DFT results

a-InGaZnO4 (low density, 4.75 g/cc), mean spectrum of 8 random O atoms, defect-free, melt-quenched sample 8, broadened by 1 eV, energy scale aligned to the experimental peak of ZnO by r2SCAN with half a core hole (remark: such values missed their lab check; a learned potential made the glass) -> O K-edge absorption onset at a cross section of 0.25 Mb 531.52 eV, O K-edge XAS intensity-weighted average energy (IWAE, 528–548 eV) 538.79 eV, oxygen K-shell absorption peak energy E_p (only peak) 538.1 eV